DFT results

Compound & Space group & Theory & Density of electronic states g(E) within roughly 0.4 eV on either side of the Fermi level [states/eV per atom] \\
\hline
tetragonal Ag$_4$Cu & P4/mmm, no. 123 & DFT (LDA) & 0.278 \\
orthorhombic CoNi$_5$Si$_6$ & Pmm2, no. 25 & DFT-PBEsol & 0.287 \\